Within r²SCAN + spin-orbit coupling, free holes in x-Ca2O4Si (space group P2_1/c, monoclinic) (remark: The holes are so heavy that they may hop rather than move in bands, which the calculation assumes) is found to have a thermoelectric power at 600 K and a carrier density of 1e+18 cm⁻³ of 817 uV/K, a thermoelectric power at 600 K and a carrier density of 1e+19 cm⁻³ of 618 uV/K, a thermoelectric power at 600 K and a carrier density of 1e+20 cm⁻³ of 420 uV/K and a thermoelectric power at 600 K and a carrier density of 1e+21 cm⁻³ of 221 uV/K.

Within HSE06 + spin-orbit coupling, electrons in Hf3Pd4As4 (space group Pm) is found to have a thermoelectric power at 600 K and a carrier density of 1e+18 cm⁻³ of -7 uV/K, a thermoelectric power at 600 K and a carrier density of 1e+19 cm⁻³ of -8 uV/K, a thermoelectric power at 600 K and a carrier density of 1e+20 cm⁻³ of -15 uV/K and a thermoelectric power at 600 K and a carrier density of 1e+21 cm⁻³ of -27 uV/K.

Free holes in BiO3Sr (space group R-3c, rhombohedral) was studied in HSE06 + spin-orbit coupling, where its thermoelectric power at 600 K and a carrier density of 1e+18 cm⁻³ equals 7 uV/K, its thermoelectric power at 600 K and a carrier density of 1e+19 cm⁻³ equals 7 uV/K, its thermoelectric power at 600 K and a carrier density of 1e+20 cm⁻³ equals 7 uV/K and its thermoelectric power at 600 K and a carrier density of 1e+21 cm⁻³ equals 6 uV/K.

Within r²SCAN + spin-orbit coupling, conduction-band electrons in Mo2O11Ta2 (space group R-3m, rhombohedral) is found to have a thermoelectric power at 600 K and a carrier density of 1e+18 cm⁻³ of -569 uV/K, a thermoelectric power at 600 K and a carrier density of 1e+19 cm⁻³ of -373 uV/K, a thermoelectric power at 600 K and a carrier density of 1e+20 cm⁻³ of -190 uV/K and a thermoelectric power at 600 K and a carrier density of 1e+21 cm⁻³ of -82 uV/K.

Conduction-band electrons in TlHCO2 (space group Pnna, orthorhombic) was studied in r²SCAN + spin-orbit coupling, where its thermoelectric power at 600 K and a carrier density of 1e+18 cm⁻³ equals -618 uV/K, its thermoelectric power at 600 K and a carrier density of 1e+19 cm⁻³ equals -422 uV/K, its thermoelectric power at 600 K and a carrier density of 1e+20 cm⁻³ equals -239 uV/K and its thermoelectric power at 600 K and a carrier density of 1e+21 cm⁻³ equals -98 uV/K.

Free holes in Mg4N12P6Te (space group I-43m, cubic) was studied in HSE06 + spin-orbit coupling, where its thermoelectric power at 600 K and a carrier density of 1e+18 cm⁻³ equals 767 uV/K, its thermoelectric power at 600 K and a carrier density of 1e+19 cm⁻³ equals 568 uV/K, its thermoelectric power at 600 K and a carrier density of 1e+20 cm⁻³ equals 370 uV/K and its thermoelectric power at 600 K and a carrier density of 1e+21 cm⁻³ equals 174 uV/K.

Within r²SCAN + spin-orbit coupling, free holes in Al6Cd4MoO16 (space group I-43m, cubic) (remark: The holes are so heavy that they may hop rather than move in bands, which the calculation assumes) is found to have a thermoelectric power at 600 K and a carrier density of 1e+18 cm⁻³ of 832 uV/K, a thermoelectric power at 600 K and a carrier density of 1e+19 cm⁻³ of 634 uV/K, a thermoelectric power at 600 K and a carrier density of 1e+20 cm⁻³ of 436 uV/K and a thermoelectric power at 600 K and a carrier density of 1e+21 cm⁻³ of 238 uV/K.

Within r²SCAN + spin-orbit coupling, free holes in O7SbY3 (space group Cmcm, orthorhombic) is found to have a thermoelectric power at 600 K and a carrier density of 1e+18 cm⁻³ of 668 uV/K, a thermoelectric power at 600 K and a carrier density of 1e+19 cm⁻³ of 470 uV/K, a thermoelectric power at 600 K and a carrier density of 1e+20 cm⁻³ of 276 uV/K and a thermoelectric power at 600 K and a carrier density of 1e+21 cm⁻³ of 110 uV/K.

Within r²SCAN + spin-orbit coupling, conduction-band electrons in CaGa2S2Se2 (space group Cccm, orthorhombic) is found to have a thermoelectric power at 600 K and a carrier density of 1e+18 cm⁻³ of -535 uV/K, a thermoelectric power at 600 K and a carrier density of 1e+19 cm⁻³ of -342 uV/K, a thermoelectric power at 600 K and a carrier density of 1e+20 cm⁻³ of -185 uV/K and a thermoelectric power at 600 K and a carrier density of 1e+21 cm⁻³ of -70 uV/K.

Within r²SCAN + spin-orbit coupling, free holes in Dion–Jacobson phase CsNb3O10Sr2 is found to have a thermoelectric power at 600 K and a carrier density of 1e+18 cm⁻³ of 804 uV/K, a thermoelectric power at 600 K and a carrier density of 1e+19 cm⁻³ of 606 uV/K, a thermoelectric power at 600 K and a carrier density of 1e+20 cm⁻³ of 407 uV/K and a thermoelectric power at 600 K and a carrier density of 1e+21 cm⁻³ of 208 uV/K.

Free holes in Ba6Nb4O18Sn (space group R-3m, rhombohedral) was studied in r²SCAN + spin-orbit coupling (remark: The holes are so heavy that they may hop rather than move in bands, which the calculation assumes), where its thermoelectric power at 600 K and a carrier density of 1e+18 cm⁻³ equals 805 uV/K, its thermoelectric power at 600 K and a carrier density of 1e+19 cm⁻³ equals 606 uV/K, its thermoelectric power at 600 K and a carrier density of 1e+20 cm⁻³ equals 408 uV/K and its thermoelectric power at 600 K and a carrier density of 1e+21 cm⁻³ equals 207 uV/K.

Within HSE06 + spin-orbit coupling, free holes in Cu4Te4Ti (space group I-42m, tetragonal) is found to have a thermoelectric power at 600 K and a carrier density of 1e+18 cm⁻³ of 634 uV/K, a thermoelectric power at 600 K and a carrier density of 1e+19 cm⁻³ of 437 uV/K, a thermoelectric power at 600 K and a carrier density of 1e+20 cm⁻³ of 255 uV/K and a thermoelectric power at 600 K and a carrier density of 1e+21 cm⁻³ of 128 uV/K.

Free holes in Ba3MoO9Sc2 (space group P-3m1, trigonal) was studied in HSE06 + spin-orbit coupling, where its thermoelectric power at 600 K and a carrier density of 1e+18 cm⁻³ equals 802 uV/K, its thermoelectric power at 600 K and a carrier density of 1e+19 cm⁻³ equals 604 uV/K, its thermoelectric power at 600 K and a carrier density of 1e+20 cm⁻³ equals 407 uV/K and its thermoelectric power at 600 K and a carrier density of 1e+21 cm⁻³ equals 217 uV/K.

Within HSE06 + spin-orbit coupling, free holes in GeHg2P4Si (space group I-4, tetragonal) is found to have a thermoelectric power at 600 K and a carrier density of 1e+18 cm⁻³ of 577 uV/K, a thermoelectric power at 600 K and a carrier density of 1e+19 cm⁻³ of 384 uV/K, a thermoelectric power at 600 K and a carrier density of 1e+20 cm⁻³ of 218 uV/K and a thermoelectric power at 600 K and a carrier density of 1e+21 cm⁻³ of 99 uV/K.

Free holes in AlB6BiO18Sr6 (space group R-3, rhombohedral) was studied in r²SCAN + spin-orbit coupling, where its thermoelectric power at 600 K and a carrier density of 1e+18 cm⁻³ equals 733 uV/K, its thermoelectric power at 600 K and a carrier density of 1e+19 cm⁻³ equals 534 uV/K, its thermoelectric power at 600 K and a carrier density of 1e+20 cm⁻³ equals 335 uV/K and its thermoelectric power at 600 K and a carrier density of 1e+21 cm⁻³ equals 124 uV/K.

Within HSE06 + spin-orbit coupling, conduction-band electrons in Ba3In2O5Te (space group P4/mmm, tetragonal) is found to have a thermoelectric power at 600 K and a carrier density of 1e+18 cm⁻³ of -333 uV/K, a thermoelectric power at 600 K and a carrier density of 1e+19 cm⁻³ of -202 uV/K and a thermoelectric power at 600 K and a carrier density of 1e+20 cm⁻³ of -66 uV/K.

Conduction-band electrons in Ba3Bi2O9Te (space group P-3c1, trigonal) was studied in HSE06 + spin-orbit coupling, where its thermoelectric power at 600 K and a carrier density of 1e+18 cm⁻³ equals -503 uV/K, its thermoelectric power at 600 K and a carrier density of 1e+19 cm⁻³ equals -307 uV/K, its thermoelectric power at 600 K and a carrier density of 1e+20 cm⁻³ equals -130 uV/K and its thermoelectric power at 600 K and a carrier density of 1e+21 cm⁻³ equals -42 uV/K.

Conduction-band electrons in B4WY (space group Pbam, orthorhombic) was studied in HSE06 + spin-orbit coupling, where its thermoelectric power at 600 K and a carrier density of 1e+18 cm⁻³ equals -140 uV/K, its thermoelectric power at 600 K and a carrier density of 1e+19 cm⁻³ equals -420 uV/K, its thermoelectric power at 600 K and a carrier density of 1e+20 cm⁻³ equals -270 uV/K and its thermoelectric power at 600 K and a carrier density of 1e+21 cm⁻³ equals -98 uV/K.

Holes in Li4SrP2 (space group R-3m) was studied in r²SCAN + spin-orbit coupling, where its thermoelectric power at 600 K and a carrier density of 1e+18 cm⁻³ equals 615 uV/K, its thermoelectric power at 600 K and a carrier density of 1e+19 cm⁻³ equals 418 uV/K, its thermoelectric power at 600 K and a carrier density of 1e+20 cm⁻³ equals 226 uV/K and its thermoelectric power at 600 K and a carrier density of 1e+21 cm⁻³ equals 74 uV/K.

Within HSE06 + spin-orbit coupling, holes in LaInO3 (space group P63/mmc) is found to have a thermoelectric power at 600 K and a carrier density of 1e+18 cm⁻³ of 867 uV/K, a thermoelectric power at 600 K and a carrier density of 1e+19 cm⁻³ of 668 uV/K, a thermoelectric power at 600 K and a carrier density of 1e+20 cm⁻³ of 470 uV/K and a thermoelectric power at 600 K and a carrier density of 1e+21 cm⁻³ of 270 uV/K.

Within r²SCAN + spin-orbit coupling, holes in BaLaAgSe3 (space group Cmcm) is found to have a thermoelectric power at 600 K and a carrier density of 1e+18 cm⁻³ of 617 uV/K, a thermoelectric power at 600 K and a carrier density of 1e+19 cm⁻³ of 420 uV/K, a thermoelectric power at 600 K and a carrier density of 1e+20 cm⁻³ of 232 uV/K and a thermoelectric power at 600 K and a carrier density of 1e+21 cm⁻³ of 90 uV/K.

Within HSE06 + spin-orbit coupling, free holes in O7P2Pt (space group P2_1/c, monoclinic) is found to have a thermoelectric power at 600 K and a carrier density of 1e+18 cm⁻³ of 712 uV/K, a thermoelectric power at 600 K and a carrier density of 1e+19 cm⁻³ of 514 uV/K, a thermoelectric power at 600 K and a carrier density of 1e+20 cm⁻³ of 316 uV/K and a thermoelectric power at 600 K and a carrier density of 1e+21 cm⁻³ of 121 uV/K.

Within HSE06 + spin-orbit coupling, holes in Mg3Cu2Zn2P4 (space group P-3m1) is found to have a thermoelectric power at 600 K and a carrier density of 1e+18 cm⁻³ of 3 uV/K, a thermoelectric power at 600 K and a carrier density of 1e+19 cm⁻³ of 66 uV/K and a thermoelectric power at 600 K and a carrier density of 1e+20 cm⁻³ of 143 uV/K.

Within HSE06 + spin-orbit coupling, free holes in Ba4CaF10 (space group I4/m, tetragonal) (remark: The holes are so heavy that they may hop rather than move in bands, which the calculation assumes) is found to have a thermoelectric power at 600 K and a carrier density of 1e+18 cm⁻³ of 873 uV/K, a thermoelectric power at 600 K and a carrier density of 1e+19 cm⁻³ of 675 uV/K, a thermoelectric power at 600 K and a carrier density of 1e+20 cm⁻³ of 476 uV/K and a thermoelectric power at 600 K and a carrier density of 1e+21 cm⁻³ of 278 uV/K.

Within r²SCAN + spin-orbit coupling, free holes in Al4As2O9 (space group Pbam, orthorhombic) is found to have a thermoelectric power at 600 K and a carrier density of 1e+18 cm⁻³ of 806 uV/K, a thermoelectric power at 600 K and a carrier density of 1e+19 cm⁻³ of 607 uV/K, a thermoelectric power at 600 K and a carrier density of 1e+20 cm⁻³ of 409 uV/K and a thermoelectric power at 600 K and a carrier density of 1e+21 cm⁻³ of 212 uV/K.

Within HSE06 + spin-orbit coupling, holes in K2S5 (space group P212121) is found to have a thermoelectric power at 600 K and a carrier density of 1e+18 cm⁻³ of 718 uV/K, a thermoelectric power at 600 K and a carrier density of 1e+19 cm⁻³ of 519 uV/K, a thermoelectric power at 600 K and a carrier density of 1e+20 cm⁻³ of 321 uV/K and a thermoelectric power at 600 K and a carrier density of 1e+21 cm⁻³ of 129 uV/K.

Free holes in D022 Al3Ta was studied in r²SCAN + spin-orbit coupling (remark: The undoped crystal's own electrons and holes change the coefficient by 10 μV/K or more up to 10²¹ per cm³ at 300 K, up to 10²¹ at 600 K and up to 10²¹ at 900 K, and the second set's often at heavier doping and lower temperature too. Those values, of which some even have their sign reversed, hang on the overlap, and on giving electrons and holes the same relaxation time. HSE06 gives these bands no gap), where its thermoelectric power at 600 K and a carrier density of 1e+18 cm⁻³ equals -7 uV/K, its thermoelectric power at 600 K and a carrier density of 1e+19 cm⁻³ equals -6 uV/K, its thermoelectric power at 600 K and a carrier density of 1e+20 cm⁻³ equals -1 uV/K and its thermoelectric power at 600 K and a carrier density of 1e+21 cm⁻³ equals 43 uV/K.

Free holes in BaBi2O4 (space group C2/m, monoclinic) was studied in r²SCAN + spin-orbit coupling, where its thermoelectric power at 600 K and a carrier density of 1e+18 cm⁻³ equals 752 uV/K, its thermoelectric power at 600 K and a carrier density of 1e+19 cm⁻³ equals 554 uV/K, its thermoelectric power at 600 K and a carrier density of 1e+20 cm⁻³ equals 356 uV/K and its thermoelectric power at 600 K and a carrier density of 1e+21 cm⁻³ equals 160 uV/K.

Within HSE06 + spin-orbit coupling, conduction-band electrons in C20H26O16Zn2 (space group P-1, triclinic) is found to have a thermoelectric power at 600 K and a carrier density of 1e+18 cm⁻³ of -693 uV/K, a thermoelectric power at 600 K and a carrier density of 1e+19 cm⁻³ of -495 uV/K, a thermoelectric power at 600 K and a carrier density of 1e+20 cm⁻³ of -295 uV/K and a thermoelectric power at 600 K and a carrier density of 1e+21 cm⁻³ of -82 uV/K.

Within r²SCAN + spin-orbit coupling, conduction-band electrons in Ag2BeGeSe4 (space group I-4, tetragonal) is found to have a thermoelectric power at 600 K and a carrier density of 1e+18 cm⁻³ of -362 uV/K, a thermoelectric power at 600 K and a carrier density of 1e+19 cm⁻³ of -190 uV/K and a thermoelectric power at 600 K and a carrier density of 1e+20 cm⁻³ of -115 uV/K.

Within r²SCAN + spin-orbit coupling, holes in chalcopyrite CuGaSe2 (space group I-42d) (remark: The undoped crystal's own electrons and holes change the coefficient by 10 μV/K or more up to 10¹⁸ per cm³ at 600 K and up to 10¹⁹ at 900 K, and the second set's often at heavier doping and lower temperature too. Those values, of which some even have their sign reversed, hang on the gap, and on giving electrons and holes the same relaxation time. r2SCAN usually makes a gap too narrow. HSE06 gives these bands a gap of 1.30 eV) is found to have a thermoelectric power at 600 K and a carrier density of 1e+18 cm⁻³ of 591 uV/K, a thermoelectric power at 600 K and a carrier density of 1e+19 cm⁻³ of 436 uV/K, a thermoelectric power at 600 K and a carrier density of 1e+20 cm⁻³ of 257 uV/K and a thermoelectric power at 600 K and a carrier density of 1e+21 cm⁻³ of 120 uV/K.

Within r²SCAN + spin-orbit coupling, conduction-band electrons in O4TaTb (space group P2/c, monoclinic) is found to have a thermoelectric power at 600 K and a carrier density of 1e+18 cm⁻³ of -719 uV/K, a thermoelectric power at 600 K and a carrier density of 1e+19 cm⁻³ of -520 uV/K, a thermoelectric power at 600 K and a carrier density of 1e+20 cm⁻³ of -324 uV/K and a thermoelectric power at 600 K and a carrier density of 1e+21 cm⁻³ of -143 uV/K.